Simulation summary

- MoOCl4 adsorbed on bare monoclinic HfO2(-111), coverage 0.76 per nm², intact: r²SCAN+rVV10 deformation energy of the surface 2.10 eV, adsorbate preparation energy 2.63 eV, interaction energy of adsorbate and substrate frozen in their adsorbed geometries -7.84 eV, ΔE_c,nl on adsorption (nonlocal dispersion term) -0.60 eV, change in vibrational zero-point energy (ZPE) due to adsorption 0.03 eV, ω_max of the adsorbate (harmonic) 1020 cm⁻¹
- NH2/diamond(111) with 1 ML of H atop the surface C atoms, molecular adsorption, coverage 1.14 nm⁻²: r²SCAN+rVV10 (remark: at best metastable, as a reacted form is lower in r2SCAN+rVV10) deformation energy of the surface 0.00 eV, adsorbate preparation energy 0.00 eV, interaction energy of adsorbate and substrate frozen in their adsorbed geometries -0.19 eV, ΔE_c,nl on adsorption (nonlocal dispersion term) -0.09 eV, change in vibrational zero-point energy (ZPE) due to adsorption 0.05 eV, ω_max of the adsorbate (harmonic) 3444 cm⁻¹
- HBr adsorbed on GaAs(110), with one OH on each top Ga and one H on each top As, coverage 0.74 per nm², intact: r²SCAN+rVV10 (remark: the surface is metastable, as it has a lower form; at best metastable, as a reacted form is lower in r2SCAN+rVV10) deformation energy of the surface 0.01 eV, adsorbate preparation energy 0.00 eV, interaction energy of adsorbate and substrate frozen in their adsorbed geometries -0.29 eV, ΔE_c,nl on adsorption (nonlocal dispersion term) -0.11 eV, change in vibrational zero-point energy (ZPE) due to adsorption 0.04 eV, ω_max of the adsorbate (harmonic) 2577 cm⁻¹
- aniline adsorbed on bare amorphous Al2O3, coverage 0.90 per nm², intact: r²SCAN+rVV10 (remark: one small patch, and a learned potential made the glass) deformation energy of the surface 0.30 eV, adsorbate preparation energy 0.07 eV, interaction energy of adsorbate and substrate frozen in their adsorbed geometries -2.17 eV, ΔE_c,nl on adsorption (nonlocal dispersion term) -0.38 eV
- ZrCl4 adsorbed on hydroxylated α-quartz SiO2(10-10) (7.6 vicinal SiOH nm⁻²), molecular adsorption, coverage 0.76 nm⁻²: r²SCAN+rVV10 deformation energy of the surface 0.28 eV, adsorbate preparation energy 0.41 eV, interaction energy of adsorbate and substrate frozen in their adsorbed geometries -1.71 eV, ΔE_c,nl on adsorption (nonlocal dispersion term) -0.38 eV, change in vibrational zero-point energy (ZPE) due to adsorption 0.02 eV, ω_max of the adsorbate (harmonic) 404 cm⁻¹
- N2O on O-precovered W(110) (half monolayer, threefold hollows, 2×1 periodicity), molecular adsorption, coverage 0.88 nm⁻²: r²SCAN+rVV10 (remark: at best metastable, as a reacted form is lower in r2SCAN+rVV10) deformation energy of the surface 0.17 eV, adsorbate preparation energy 4.84 eV, interaction energy of adsorbate and substrate frozen in their adsorbed geometries -6.34 eV, ΔE_c,nl on adsorption (nonlocal dispersion term) -0.28 eV, change in vibrational zero-point energy (ZPE) due to adsorption -0.03 eV, ω_max of the adsorbate (harmonic) 1560 cm⁻¹
- otherwise bare TiC(100) slab with adsorbed ClSiMe3, molecular adsorption, coverage 0.82 nm⁻²: r²SCAN+rVV10 (remark: at best metastable, as a reacted form is lower in r2SCAN+rVV10) deformation energy of the surface 0.03 eV, adsorbate preparation energy 0.04 eV, interaction energy of adsorbate and substrate frozen in their adsorbed geometries -0.70 eV, ΔE_c,nl on adsorption (nonlocal dispersion term) -0.39 eV